Calculated properties

formula  space group  theory  electronic DOS in a window of about ±0.2 eV centered on the Fermi energy [states/eV per atom]
zirconium titanium vanadium nitride (Zr2Ti2VN5)  R3m  DFT (PBEsol)  0.471